DFT results

Crystal & Space group & Theory & Remark & Result \\
\hline
BrClIr$_2$Te$_2$ & No. 25 & r2SCAN+rVV10 & - & interband part of Im ε(ω) at a photon energy of 3 eV 6.3; interband part of Im ε(ω) at a photon energy of 5 eV 6.9 \\
SnNbSe2 & P63/mmc & DFT-r2SCAN & - & average partial charge on tin by Bader partitioning 0.36 e; average partial charge on niobium by Bader partitioning 1.39 e; average partial charge on selenium by Bader partitioning -0.87 e \\
Ba2MnS4 & I4/mmm & r2SCAN+rVV10 & - & bulk modulus B$_0$ 55 GPa \\
Ba8PtAu2In & P2/m & DFT-r2SCAN & - & plasma energy ħω_p 1.74 eV; rms band velocity at the Fermi level 2.61 ×10⁵ m/s; resistivity–mean free path product (ρλ) 45.3 ×10⁻¹⁶ Ω m²; plasma frequency along the direction where it is lowest 1.64 eV; ħω_p (max) 1.91 eV; electrical resistivity times electron mean free path (ρ·λ) for transport along the best axis 37.7 ×10⁻¹⁶ Ω m² \\
O$_7$Pa$_2$Po & No. 166 & r2SCAN shifted to the HSE06 gap + SOC & - & long-wavelength index of refraction 2.40; high-frequency dielectric constant ε$_∞$ 5.74; index of refraction at 589 nm 2.49; zero-frequency electronic birefringence Δn(0) 0.051; Δn(589 nm) 0.061; V$_d$ 19 \\
Cl$_8$GeMn$_3$ & No. 166 & r2SCAN+U+rVV10 & - & E$_{hull}$ 26 meV/atom; crystallographic density D$_x$ 3.06 g cm⁻³ \\
GaNbO$_4$ & No. 30 & DFT-r2SCAN & - & m$_e$* 3.60 m_e \\
PrTbH2I4 & P-6m2 & r2SCAN+rVV10 & 4f levels left out & E$_{hull}$ 7 meV/atom; crystallographic density D$_x$ 6.04 g cm⁻³; energy of formation including the spin-orbit interaction -1.405 eV/atom \\
CaY2CBi & P4/mmm & DFT-r2SCAN & - & unscreened Drude ħω_p 3.43 eV; lowest unscreened intraband plasma energy over electric-field directions 3.27 eV; lowest plasmon excitation energy 13.33 eV; percentage of solar radiation absorbed by an opaque slab 59 %; T$_{vis}$ of a 10 nm film 47 %; width of the hyperbolic frequency range 0.00 eV \\
F$_6$NaVZn & No. 163 & r2SCAN+U & - & number of 3d electrons per zinc atom in filled states 10; mean energy of the filled zinc 3d states measured from the valence band edge -5.00 eV; number of 3d electrons per vanadium atom in filled states 2.9; mean energy of the filled vanadium 3d states measured from the valence band edge -2.27 eV; number of 2p electrons per fluorine atom in filled states 5.7; mean energy of the filled fluorine 2p states measured from the valence band edge -4.68 eV \\
Ag$_2$La$_3$Mg$_7$ & No. 166 & DFT-r2SCAN & - & width of the hyperbolic frequency range 0.00 eV; average imaginary part of the interband relative permittivity (800–2500 nm) 47 \\
C$_{26}$H$_{24}$CuN$_6$O$_6$ & No. 2 & r2SCAN+rVV10 & - & number of 2p electrons per nitrogen atom in filled states 3.5; mean energy of the filled nitrogen 2p states measured from the valence band edge -5.07 eV; number of 1s electrons per hydrogen atom in filled states 0.6; mean energy of the filled hydrogen 1s states measured from the valence band edge -6.36 eV; number of 3d electrons per copper atom in filled states 9.3; mean energy of the filled copper 3d states measured from the valence band edge -2.12 eV \\